Simulation summary

r²SCAN+rVV10 run on NaBa2AlP3 (space group C2/m) finished: mean atoms-in-molecules (AIM) charge on Na = 0.82 e, mean atoms-in-molecules (AIM) charge on Ba = 1.32 e, mean atoms-in-molecules (AIM) charge on Al = 2.06 e, mean atoms-in-molecules (AIM) charge on P = -1.84 e
r²SCAN run on YCuMo2O8 (space group P1) finished: Y 4d electron count per atom (filled states) = 1.0, occupied Y 4d band centre relative to the VBM = -5.13 eV, Cu 3d electron count per atom (filled states) = 9.6, occupied Cu 3d band centre relative to the VBM = -0.98 eV, Mo 4d electron count per atom (filled states) = 3.4, occupied Mo 4d band centre relative to the VBM = -6.15 eV